Simulation summary

| crystal | space group | case | functional | work function [eV] |
|---|---|---|---|---|
| Co2Sb3 | R-3c | (10-11) surface, 10.5 Å slab | LDA | 4.80 |